LAK run on B1 magnesium sulfide, point defect Mgᵢ⁰, supercell of 54 atoms (remark: doubtful: the moment doesn't fit the electron count, so bands are partly filled on this k-mesh) finished: calculated widest band gap in the vicinity of the Fermi level = 3.359 eV, calculated energy of the lowest unoccupied state relative to the highest occupied state = 0.000 eV
PBEsol run on thorium oxyselenide (space group P4/nmm), point defect Hᵢ⁰, 24-atom supercell, referenced to the pure elements finished: formation energy = 1.68 eV